PBEsol predicts that Sn₄AgAu₁₅ (P4/mmm, #123) has a bulk modulus of 132 GPa.

PBEsol gives ordered PbS₀.₅Te₀.₅ (P4/mmm, #123) a bulk modulus of 50 GPa.

PBEsol gives LiBa2AgP2 (P-6m2) a bulk modulus of 51 GPa.

SevenNet-l3i5 (machine-learned potential) predicts that Zn₂PbNa₂S₄ (C2/m, #12) has a bulk modulus of 23 GPa.

SevenNet-0 (machine-learned potential) gives AlZnNi₄Zr₂ (P-3m1, #164) a bulk modulus of 152 GPa.

Stillinger-Weber (force field) predicts that Cd₂Zn₂S₂SeTe (Ama2, #40) has a bulk modulus of 68 GPa.

HSE06 predicts that BiPd₂Te (P-6m2, #187) has a bulk modulus of 104 GPa.

MACE-MPA-0 (machine-learned potential) predicts that Mg₇S₂Te₅ (R3m, #160) has a bulk modulus of 43 GPa.

BLYP predicts that Y₂AsBi (P4/mmm, #123) has a bulk modulus of 60 GPa.

PET-MAD-S 1.6 (machine-learned potential) gives ZrHfCa₂Sb₄ (P2/m, #10) a bulk modulus of 57 GPa.

MACE-MPA-0 (machine-learned potential) gives Au₃Sc₅ (P4/mmm, #123) a bulk modulus of 56 GPa.

MACE-MPA-0 (machine-learned potential) predicts that InNi₂PdSb (P3m1, #156) has a bulk modulus of 111 GPa.